Computed values

DFT-PBE run on SSeTi, point defect Br_Se in a sheet, with 14.3% bromine finished: average DOS within approximately ±0.4 eV of the Fermi level = 0.304 states/eV per atom
DFT-PBEsol run on NiCu2 [I4/mmm], (001) surface, 15.8 Å film finished: mean NN distance = 2.469 Å, height difference between the highest and lowest nuclei in the film = 14.01 Å, shortest interatomic distance d_min = 2.451 Å
revTPSS run on Ga4AlSb5 [Imm2], (100) surface, 8.7 Å film finished: computed min. direct gap = 0.670 eV; vs experiment: Al0.2Ga0.8Sb (alloy, F-43m): band gap = 0.94 eV (300 K, cast ingot, p-type 8.6e17 to 2.8e18 cm-3, optical)
DFT (LDA) run on (11-20)-oriented NNaSn surface [#186], film thickness 8.3 Å finished: EA = 3.02 eV
PET-OMat-S (machine-learned potential) run on Al3B2InN6 [#1] finished: ΘD (elastic) = 745.1 K
DFT-PBE run on CN3Nb2Ta2 [#156], point defect Bi_Nb (next to 6 N), with 25% bismuth finished: lattice constant a = 3.028 Å, lattice parameter c = 11.97 Å, average of the 6 shortest interatomic distances from the doping site = 2.774 Å, volume change per atom = 7.172 %
MS2 run on HfTaNbC3 [Imm2] finished: average DOS within approximately ±0.4 eV of the Fermi level = 0.281 states/eV per atom
DFT-PBEsol run on (100)-oriented ordered W0.5Mo0.5N surface [#25], film thickness 12.8 Å finished: mean NN distance = 2.129 Å, height difference between the highest and lowest nuclei in the film = 11.25 Å, shortest interatomic distance d_min = 2.063 Å
DFT-PBEsol run on GaLiSSe [#8] finished: crystal density = 3.629 g/cm³, mean NN distance = 2.305 Å, lattice constant a = 13.28 Å, b = 3.896 Å, lattice parameter c = 6.740 Å, cell angle beta (conventional cell) = 99.92 degrees
DFT-PBE run on PtS2, neutral point defect v_Pt in a sheet, 36-site supercell finished: E_vac − E_VBM = 5.89 eV
DFT-r2SCAN run on (0001)-oriented rhombohedral In2O3 surface, film thickness 9.8 Å finished: specific surface energy = 1.36 J m-2
DFT-PBEsol run on GeSi4C [Imm2], (010) surface, 7.3 Å film finished: specific surface energy = 1.32 J m-2